DFT results

C40 NbSi2 (P6222), (0001) surface, 6.6 Å film
functional: DFT (PBE)
mean nearest-neighbour distance: 2.594 Å
height difference between the highest and lowest nuclei in the film: 4.482 Å
shortest interatomic distance: 2.569 Å

Mo2CoS4 (C2/m), (100) surface, 16.6 Å film
functional: DFT (PBEsol)
mean nearest-neighbour distance: 2.269 Å
height difference between the highest and lowest nuclei in the film: 15.65 Å
shortest interatomic distance: 2.185 Å

ZrNbCN (P3m1), (11-20) surface, 7.8 Å film
functional: DFT (PBEsol)
mean nearest-neighbour distance: 2.133 Å
height difference between the highest and lowest nuclei in the film: 6.338 Å
shortest interatomic distance: 2.048 Å

orthorhombic GeSe, nanosheet, N = 4 layers
functional: rev-vdW-DF2
mean nearest-neighbour distance: 2.567 Å
thickness between the outermost atoms: 19.16 Å
average interlayer spacing: 5.521 Å

Ag1 Co1 (P-6m2), (11-20) slab, film thickness 5.3 Å
functional: DFT (PBEsol)
mean nearest-neighbour distance: 2.403 Å
height difference between the highest and lowest nuclei in the film: 4.265 Å
shortest interatomic distance: 2.192 Å

Co1 Sc2 (I4/mcm), (1 0 1) slab, film thickness 4.2 Å
functional: DFT (PBE)
mean nearest-neighbour distance: 2.426 Å
height difference between the highest and lowest nuclei in the film: 2.663 Å
shortest interatomic distance: 2.372 Å

Cd1 Hg1 Se1 Te1 (R3m), (11-20) slab, film thickness 4.5 Å
functional: DFT (PBEsol)
mean nearest-neighbour distance: 2.620 Å
height difference between the highest and lowest nuclei in the film: 2.945 Å
shortest interatomic distance: 2.572 Å

Au1 Hf2, (110) slab, ca. 9 Å thick, outermost gold exchanged for copper
functional: DFT (PBEsol)
mean nearest-neighbour distance: 2.757 Å
thickness between the outermost atoms: 6.595 Å
substituent–host nearest-neighbor distance in the film: 2.715 Å

Mo4 Ta1 (I4/m), (1 1 0) slab, film thickness 5.0 Å
functional: DFT-LDA
mean nearest-neighbour distance: 2.529 Å
height difference between the highest and lowest nuclei in the film: 3.613 Å
shortest interatomic distance: 2.498 Å

C1 Ir1 S4 (P2_1/c), (0 1 0) slab, film thickness 8.5 Å
functional: DFT (PBEsol)
mean nearest-neighbour distance: 1.875 Å
height difference between the highest and lowest nuclei in the film: 7.584 Å
shortest interatomic distance: 1.577 Å

Bi1 La4 Sb1 (I4mm), (1 0 0) slab, film thickness 9.4 Å
functional: DFT (PBE)
mean nearest-neighbour distance: 3.294 Å
height difference between the highest and lowest nuclei in the film: 7.589 Å
shortest interatomic distance: 3.233 Å

Pt2Sn3 (P63/mmc), (0001) surface, 13.0 Å film
functional: DFT (PBEsol)
mean nearest-neighbour distance: 2.719 Å
height difference between the highest and lowest nuclei in the film: 11.08 Å
shortest interatomic distance: 2.678 Å